* amorphous TiO₂ surface bearing 4.1 OH groups per nm², reaction O-H* + Hf(NMe2)4 → O-Hf(NMe2)3* + HNMe2 (Hf(NMe2)4 = tetrakis(dimethylamido)hafnium) at a full inhibitor layer of 3-hexyne (bound by hexyne + H* → C6H11*; 2.7 per nm²), slab cell with a surface area of 1.46 nm²: r2SCAN+rVV10 (remark: an unconfirmed saddle; one patch of a glass that a learned potential made) interatomic distance between the reacting hydrogen and nitrogen atoms at the transition state 1.45 angstrom, interatomic distance between the reacting hafnium and oxygen atoms at the transition state 3.28 angstrom, interatomic distance between the reacting oxygen and hydrogen atoms at the transition state 1.16 angstrom, interatomic distance between the reacting hafnium and nitrogen atoms at the transition state 2.68 angstrom
* HfZrO₄ [Pc, monoclinic], oxygen divacancy, polar orthorhombic phase, Hf and Zr in alternate (001) planes, charge -1, spin 1/2, on the O site with 2 Hf and 2 Zr at a mean 2.19 Å and the O site with 2 Hf and 2 Zr at a mean 2.19 Å, about C1 symmetry, nucleus: O with 2 Zr at 2.02 to 2.19 Å and 1 Hf at 2.09 Å, 3.6 Å from the atom with the most spin: DD-PBE0 on HSE06 geometries (remark: this charge is never the stable one) isotropic ¹⁷O hyperfine constant A_iso -8.31 MHz, A_dip(¹⁷O) (A∥ = A_iso + 2A_dip) -1.70 MHz, e²qQ/h for ¹⁷O 1.63 MHz, spin density integrated over the atom's Voronoi cell 0.026 electrons